crystal, symmetry, system, measured, theory, remark, result
Mn8N, Fm-3m, -, -, DFT-PBEsol, doubtful, c44 183.4 GPa; maximum atom-resolved spin moment 2.060 Bohr magnetons; Poisson's ratio from the Hill-averaged bulk and shear moduli 0.257; polycrystalline P-wave velocity 7.069 km s⁻¹; polycrystalline shear wave velocity 4.043 km s⁻¹; elastic Debye temperature θD 619.0 K
ordered InTe0.125S0.25Se0.625, -, 2D slab, -, DFT-PBEsol, -, calculated largest eigenvalue gap in the neighborhood of the Fermi level 1.471 eV; calculated gap between the highest occupied and lowest unoccupied levels 1.471 eV
Mn3Y3S8, R-3m, "iron replacing manganese (FeMn) (4-fold site), site fraction 1/6", -, DFT (r2SCAN), not the ground state, "near-Fermi-level density of states (DOS, window half-width ≈ 0.4 eV) 0.213 states/eV per atom; spin polarization near EF 26.78 %; total spin moment ms of the cell 29 Bohr magnetons; maximum atom-resolved spin moment 4.490 Bohr magnetons"
Al5NiCo2Ir2, P2/m, -, -, DFT (r2SCAN), -, closest atom–atom distance 2.469 Å
Pd2PtLa2, Immm, -, -, hybrid DFT (HSE06), -, "near-Fermi-level density of states (DOS, window half-width ≈ 0.2 eV) 0.453 states/eV per atom"
GaMn3, P21/m, "lead replacing gallium (PbGa), site fraction 1/8", -, DFT (r2SCAN), doubtful: the cell isn't fully relaxed, "near-Fermi-level density of states (DOS, window half-width ≈ 0.4 eV) 0.722 states/eV per atom; spin polarization near EF 2.52 %; total spin moment ms of the cell 0.142 Bohr magnetons; maximum atom-resolved spin moment 3.915 Bohr magnetons"
Al5Mo, C2/c, "lead replacing molybdenum (PbMo), site fraction 1/6", -, HSEsol, -, "near-Fermi-level density of states (DOS, window half-width ≈ 0.4 eV) 0.304 states/eV per atom"
Zr3Cr8Al, P3m1, "Hf substituting for Zr (next to 12 Cr and 4 Zr), 1 in 9", -, DFT (r2SCAN), -, "near-Fermi-level density of states (DOS, window half-width ≈ 0.4 eV) 0.937 states/eV per atom"
(0001)-oriented Ni surface, R-3m, 12.0 Å thick layer, "Ni (Fm-3m): work function = 5 eV (approximate value, photoelectric)", DFT-PBEsol, -, workfunction 5.2 eV
InNi3, P63/mmc, "aluminum replacing indium (AlIn), site fraction 1/6", -, DFT (r2SCAN), -, "near-Fermi-level density of states (DOS, window half-width ≈ 0.4 eV) 0.827 states/eV per atom; spin polarization near EF -42.57 %; maximum atom-resolved spin moment 0.313 Bohr magnetons"
SrPdGa4, Cmcm, -, -, HSE12s, -, calculated E_gap 0.0 eV
Pd9Nb2Sb, P4/mmm, -, -, MS-PBEl, -, "near-Fermi-level density of states (DOS, window half-width ≈ 0.4 eV) 0.652 states/eV per atom"
(001)-oriented GaPd8Ge2 surface, Immm, 11.6 Å thick layer, -, DFT (r2SCAN), -, specific surface energy 1.4 J m⁻²
CaPbTi2O6, Amm2, "neutral O vacancy (site 3 of 4), 30-atom cell", -, r²SCAN+rVV10, -, calculated largest eigenvalue gap in the neighborhood of the Fermi level 1.736 eV; calculated gap between the highest occupied and lowest unoccupied levels 0.660 eV
RhCa2F8, C2/m, -, -, hybrid DFT (HSE06), -, formation energy from the elements -3.0 eV/atom
NiCo3Rh2, P3m1, -, -, DFT (r2SCAN), doubtful: it includes the strain energy of another functional's geometry, formation energy from the elements 0.1 eV/atom
AgKF5, -, "(100)-oriented film, approximately 13 Å thick, indexed in the unit cell of the ordered structure", -, hybrid DFT (HSE06), -, workfunction 9.3 eV
ScY2Mg, P4mm, -, -, DFT-PBEsol, -, volume per atom 27 Å3/atom
TiCu2Al, Fm-3m, "Ga substituting for Al, 1 in 8", -, BEEF-vdW, -, "near-Fermi-level density of states (DOS, window half-width ≈ 0.4 eV) 0.509 states/eV per atom"
(0001)-oriented Zn6CuHf2 surface, P-3m1, 11.1 Å thick layer, -, DFT (r2SCAN), -, specific surface energy 1.3 J m⁻²
(100)-oriented Ba4SbTe2Br surface, I4/mmm, 10.3 Å thick layer, -, rev-vdW-DF2, doubtful: it includes the strain energy of another functional's geometry, specific surface energy 0.4 J m⁻²
ordered In0.625Ga0.375P0.5As0.5, Cm, "neutral missing gallium atom (VGa) (site 3 of 3), supercell size: 32 atoms", -, r²SCAN+D3(BJ), "doubtful: the moment doesn't fit the electron count, so bands are partly filled on this k-mesh", total spin moment ms of the cell 1.112 Bohr magnetons; maximum atom-resolved spin moment 0.199 Bohr magnetons
ordered In0.5Ga1.5NSb, C2, -, -, GAM, -, "near-Fermi-level density of states (DOS, window half-width ≈ 0.4 eV) 0.183 states/eV per atom"
Ta2BaSe5S, Cm, -, -, DFT (r2SCAN), -, calculated E_gap 1.1 eV
Al2VNb, P4/mmm, "neutral missing vanadium atom (Va_V), supercell size: 32 atoms", -, HSEsol, -, "near-Fermi-level density of states (DOS, window half-width ≈ 0.4 eV) 0.452 states/eV per atom"
Ge2SiN4, I41/amd, "Ga substituting for Ge, 1 in 8", -, DFT-PBEsol, doubtful, total spin moment ms of the cell 0.047 Bohr magnetons; maximum atom-resolved spin moment 0.006 Bohr magnetons
SnMo2WS8, P3m1, "neutral missing sulfur atom (VS) (site 1 of 8), 36-atom cell, chemical potentials of the pure elements", -, hybrid DFT (HSE06), doubtful: it includes the strain energy of another functional's geometry, energy of formation -1.0 eV
Sc4BiSe3, Pmmm, "neutral Se vacancy (site 1 of 2), 32-atom cell", -, optPBE-vdW, -, "near-Fermi-level density of states (DOS, window half-width ≈ 0.4 eV) 0.652 states/eV per atom"
ordered AgAl0.25Ga0.75Se2, P1, -, -, hybrid DFT (HSE06), -, formation energy from the elements -0.6 eV/atom
Cu3NiCo2, P3m1, "iron replacing copper (FeCu) (site 1 of 6), 16.7% Fe doping", -, DFT-PBEsol, -, "near-Fermi-level density of states (DOS, window half-width ≈ 0.4 eV) 1.000 states/eV per atom; maximum atom-resolved spin moment 1.940 Bohr magnetons"
(10-10)-oriented NiPdGe surface, P-62m, 16.1 Å thick layer, -, r²SCAN+rVV10, -, "near-Fermi-level density of states (DOS, window half-width ≈ 0.2 eV) 0.342 states/eV per atom"
GeBi2Te4, R-3m, "magnesium replacing bismuth (MgBi), site fraction 1/8", -, rev-vdW-DF2, doubtful: it includes the strain energy of another functional's geometry, substitutional energy -0.7 eV